DFT results

Ba2AgAu3Ga4 (P-4m2, #115) / r²SCAN / states at the Fermi level per eV per atom of its element (Ba 5d): 0.69 / states at the Fermi level per eV per atom of its element (Ag 4d): 0.078 / states at the Fermi level per eV per atom of its element (Au 5d): 0.10 / states at the Fermi level per eV per atom of its element (Ga 4s): 0.050 / states at the Fermi level per eV per atom of its element (Ga 4p): 0.78
Sr2FeCuSn4 (Amm2) / r²SCAN / field gradient Vzz (Fe): 3.77 ×10²¹ V/m² / field gradient's asymmetry (Fe): 0.66 / field gradient Vzz (Cu): -1.33 ×10²¹ V/m² / field gradient's asymmetry (Cu): 0.95 / quadrupole coupling size (Cu): 7.05 MHz / highest NQR line (Cu): 4.02 MHz
Ba3CaPt (P41, #76) / r²SCAN / mean Bader basin volume (Ba): 46.2 Å³ / mean Bader basin volume (Ca): 65.3 Å³ / mean Bader basin volume (Pt): 52.0 Å³
Nb2VW8 (C2/m, #12) / r²SCAN / interband ε2 (3 eV): 21 / interband ε2 (5 eV): 23
Pd2Ge (I4/mmm, #139) / r²SCAN / formation energy: -0.4 eV/atom
Ti4Mo2C3S3 (C2/c, #15) / r²SCAN / states at the Fermi level per eV per atom of its element (Ti 3d): 0.50 / states at the Fermi level per eV per atom of its element (Mo 4d): 0.62 / states at the Fermi level per eV per atom of its element (C 2p): 0.054 / states at the Fermi level per eV per atom of its element (S 3p): 0.084
MgWO4 (I41/amd, #141) / r²SCAN + SOC / valence spin splitting: 0.00 meV / valence spin splitting coefficient α: 0.00 eV Å / conduction spin splitting: 0.00 meV / conduction spin splitting coefficient α: 0.00 eV Å
La2ZnIn8 (P4/mmm, #123) / r²SCAN / absorption of a small sphere in water (400 to 700 nm): 15 μm²/μm³ / absorption of a small sphere in water (700 to 1350 nm): 3.1 μm²/μm³
La3Au2Zn9 (Immm, #71) / r²SCAN / states at Fermi level with spin-orbit coupling: 0.56 per eV per atom
tetragonal Na3SbS4 / r²SCAN + SOC / valence spin splitting: 0.00 meV / conduction spin splitting: 0.00 meV
ZrSnGe2O7 (C2, #5) / r²SCAN shifted to the HSE06 gap / onset of direct absorption at 1 per μm: 4.16 eV / computed onset above band gap: 0.05 eV / onset of direct absorption at 10 per μm: 4.39 eV / direct absorption at 589 nm: 0.00 per μm / efficiency of an ideal solar cell 0.5 μm thick by direct absorption: 0.0 %
HfPd2Au (P4/mmm, #123) / r²SCAN / reflectance (450 nm): 48 % / reflectance (550 nm): 45 % / reflectance (633 nm): 47 % / reflectance (650 nm): 47 %
K2PuSi2O6 (R-3m, #166) / r²SCAN / formation energy: -2.7 eV/atom
ScHfIrZn (F-43m, #216) / r²SCAN / reflectance (450 nm): 36 % / reflectance (550 nm): 35 % / reflectance (633 nm): 46 % / reflectance (650 nm): 47 %
BaIrTeO6 (P312, #149) / r²SCAN / formation energy: -1.6 eV/atom
V4Fe4Ir5 (I4/m, #87) / r²SCAN / mean Bader basin volume (V): 9.4 Å³ / mean Bader basin volume (Fe): 11.8 Å³ / mean Bader basin volume (Ir): 17.9 Å³